Calculated properties

hydroxylated (101) face of α-cristobalite SiO₂ with 4.9 OH nm⁻² present as single silanols, band of the O-H stretch of weakly hydrogen-bonded OH bonded to Si (one mode per cell) at the reacting site after the step O-HfI3* + H → O-HfI2* + HI (earlier: HfI4 binds at O-H and loses I as HI), simulation cell of 1.6 nm²; r²SCAN+rVV10 (remark: not checked against measurements; the product may have lower forms); infrared intensity (per cell, field normal to the surface): 160 km/mol